{"compound": "ordered Sr0.5Ca1.5Al2O5", "space_group": "P1", "method": "HSE", "density [g/cm³]": 3.776, "mean distance to the nearest neighbour [Å]": 1.932, "lattice constant a [Å]": 5.272, "lattice constant b [Å]": 5.436, "lattice constant c [Å]": 8.196, "mean distance from Ca to its 7 nearest neighbours [Å]": 2.433}